Simulation summary

HSE06 hybrid DFT predicts that Pb<sub>4</sub>CGe<sub>3</sub> (P-4m2) (+3% biaxial strain in the (001) plane, other dimensions held) has a calculated energy band gap of 0.00 eV.
DFT (PBEsol) predicts that In<sub>2</sub>AlN<sub>3</sub> (P3m1) (-1.5% uniaxial strain along [0001]) has a calculated energy band gap of 0.37 eV.
DFT-LDA predicts that SnGe3C2 (P3m1) (+1.6% biaxial strain in the (0001) plane, other dimensions held) has a calculated energy band gap of 0.00 eV.
DFT (PBEsol) gives Mg<sub>2</sub>TeO<sub>5</sub> (Cmcm) a calculated energy band gap of 2.24 eV.